At the ωB97X-D3(BJ) level, the initial complex formed between TaCl₅ and CH₃CH₂OH in the gas phase before protolytic cleavage to Ta(CH₃CH₂O)Cl₄ and HCl (singlet) shows a r_H–Cl (bond formed during the reaction) of 2.57 angstrom and a Mayer bond order of the H–Cl bond formed in the reaction of 0.00.

At the HSE06 level, H on Se's site in Zn4SeS3 in P-43m (an ordered alloy) (remark: the host's gap may be too narrow; this method missed its lab check) shows a charge-state transition level (1−/1+) referenced to the VBM of 2.33 eV and a charge-state transition level (1−/1+) under the CBM of 0.71 eV.

According to optB88-vdW//rev-vdW-DF2, adsorbed CH₃O on Ru(0001) (cyclopentadienyl precoverage 1.9 nm⁻²) (1.59 nm² cell) (remark: the same calculation in rev-vdW-DF2 missed its lab check on clean surfaces; the clean surface's cell may differ in width) has an E_ads − E_ads(clean surface), positive if weaker of 0.11 eV.

According to rev-vdW-DF2, Hf(NH₃)Cl(ads) on HfN(100) with Hf/N termination has a sum of net atomic Bader charges over the adsorbate of 0.07 e, an adsorption-induced work function change at a coverage of one adsorbate per 1.03 nm² of -0.66 eV and an ω_max of the adsorbate (harmonic) of 3403 cm-1.

According to r2SCAN, an atom of boron in place of silicon at the coincidence boundary between Si-terminated (111) NiSi₂ and Ta-terminated (0001) TaN of the WC structure type (substituting on the most compressed Si site, one solute atom per 0.88 nm², matched at 7:12 surface cells, rotated by 10.9°, TaN strained by -1% and -1%) (remark: not checked against measurements; an idealized interface, with no sites tried inside the TaN) has an E_seg relative to a substitutional site in bulk NiSi₂ (negative if bound) of -0.44 eV.

At the PBEsol level, CdTe in F4̄3m, no. 216 (in uniaxial strain normal to (100), lateral lattice held) (remark: not checked against measurements; in r2SCAN an instability sets in before the peak) shows a σ_ideal (uniaxial strain, first true-stress peak) of 11.6 GPa and an engineering strain at the peak of the tensile stress–strain curve of 48 %.

According to r2SCAN+rVV10//rev-vdW-DF2, the reaction Ni(iPr-dad)2* → Ni(CH3CH(CH3)NCHCHNC(CH3)CH3)(iPr-dad)* + H* on Ni/Si-terminated NiSi(111) precovered with 3.9 I per nm² (1.54 nm² cell, iPr-dad: 1,4-diisopropyl-1,4-diazabutadiene) (remark: the same calculation in rev-vdW-DF2 missed its lab check on clean surfaces' barriers; any barrier to entering the layer is left out) has a transition-state energy referenced to the vapour-phase reactant of -0.90 eV.

According to HSE06, the Ir interstitial in sapphire (Al₂O₃) (in its lowest form at each charge) (remark: the same atoms are lower as another defect; not checked against measurements) has a change in defect formation energy at -1.5% volumetric strain under hydrostatic deformation, charge state +3, Fermi level at the VBM of 487 meV, a change in defect formation energy at +1.5% volumetric strain under hydrostatic deformation, charge state +3, Fermi level at the VBM of -470 meV, a ΔE_form (-2% biaxial strain, (001) plane, q = +3, EF at VBM) of 708 meV, a ΔE_form (+2% biaxial strain, (001) plane, q = +3, EF at VBM) of -76 meV, a ΔE_form (-1% strain, uniaxial stress ∥ [100], q = +3, EF at VBM, most stable orientation) of 127 meV and a ΔE_form (+1% strain, uniaxial stress ∥ [100], q = +3, EF at VBM, most stable orientation) of -12 meV.